{"compound": "trigonal SrMgZn2Ga2", "space_group": "P-3m1", "method": "PBEsol", "formation energy [eV per atom]": -0.3}
{"compound": "trigonal CaPd2AgZn2", "space_group": "P-3m1", "method": "SevenNet-l3i5 (machine-learned potential)", "Voigt–Reuss–Hill shear modulus [GPa]": 19.70, "isotropic Young's modulus in the Voigt–Reuss–Hill (VRH) scheme [GPa]": 54.00, "second-order elastic constant C11 [GPa]": 151.4, "second-order elastic constant C12 [GPa]": 91.10, "second-order elastic constant C13 [GPa]": 51.99, "second-order elastic constant C33 [GPa]": 56.04}